First-principles data

| Formula | Symmetry | Method | E_f [eV atom⁻¹] | lab value |
|---|---|---|---|---|
| BMnO4Ra | P21/m | r²SCAN+U+rVV10 | -2.61 | - |
| Al2Os3 | I4/mmm | r2SCAN | -0.32 | - |
| Nb2C3 | R-3m | r2SCAN | -0.09 | - |
| AgGdInPd | F-43m | r2SCAN | -0.57 | - |
| CsF5Ge | C2221 | PBE | -2.63 | - |
| Ag3Sb4O13 | R3m | r2SCAN | -1.01 | - |
| CoGe2MnTh | P4/nmm | r2SCAN | -0.57 | - |
| H13Mg2Rh5 | P4/mmm | r2SCAN | -0.11 | - |
| Au2Ba | Pnma | PBE | -0.61 | - |
| Ag2BaPbS4 | I222 | r2SCAN | -0.79 | - |
| EuSe2 | Fddd | r²SCAN+rVV10 | -1.62 | - |
| KLaTcO4 | Cmcm | r2SCAN | -2.44 | - |
| O3-CrKS2 | - | r2SCAN | -1.26 | - |
| GeAsSe | Pnna | HSEsol | -0.21 | - |
| CaF3K | R3c | PBE0 | -3.58 | - |
| Bi2CsKMg2 | P4/nmm | HSEsol | -0.60 | - |
| InTe2Y | R3m | r²SCAN+rVV10 | -1.12 | - |
| CsNb2O6Rb | Amm2 | r²SCAN+rVV10 | -2.70 | - |
| BePd3Sc3Si2 | P-62m | r2SCAN | -0.90 | - |
| S3Sb2 | C2 | r²SCAN+rVV10 | -0.28 | S3Sb2 (amorphous, orange): formation enthalpy = -36 kcal/mol (298 K) |
| K2AgPdCl6 | Fm-3m | r²SCAN+rVV10 | -1.37 | - |
| BI3Li4O2 | P1 | PBE | -1.64 | - |
| PoTe2 | P-3m1 | r²SCAN+rVV10 | -0.02 | - |
| Na2SiSe3 | Cc | r2SCAN | -0.99 | - |